Calculations on a Re dopant on a Ni site (ReNi) in B2 AlNi (Pm-3m) (1 in 16) with LAK (remark: doubtful: it includes the strain energy of another functional's geometry) yield a substitutional energy of 1.09 eV.
With hybrid DFT (HSE06), we obtain for a Bi dopant on a Zr site (BiZr) in a sheet of HfS2Se2Zr (16.7% Bi) a calculated largest E_g near the Fermi energy of 1.689 eV and a calculated energy gap between occupied and unoccupied states of 0.000 eV.
With MS-PBEl, we obtain for the (010) surface of Y2Ni3B6 (yttrium nickel boride) (Cmmm) (4.3 Å film) a work function φ of 2.77 eV.
With hybrid DFT (HSE06), we obtain for intermetallic Ca2AuBi (Fm-3m) (remark: doubtful: the gap is so narrow that the bands may be crossed or inverted) a calculated electronic band gap of 0.06 eV.
Calculations on the (11-20) surface of MgZrO3 (magnesium zirconium oxide) (R-3) (8.0 Å film) with OFR2 yield an ionization energy of 6.21 eV.
With r2SCAN+SOC, we obtain for intermetallic ScW (P4/nmm) (remark: doubtful: it includes the strain energy of another functional's geometry) a heat of formation of 0.14 eV/atom.
Calculations on a neutral H interstitial in ScAl4N5 (Cm) (50-atom cell, from the pure elements) with DFT-PBEsol yield a defect formation enthalpy ΔH_f of 1.82 eV.
With DFT-PBEsol, we obtain for an Al dopant on an In site (AlIn) in intermetallic HfRuRhIn (F-43m) (1 in 8) an electronic density of states near the Fermi level (within about 0.4 eV) of 0.183 states/eV per atom.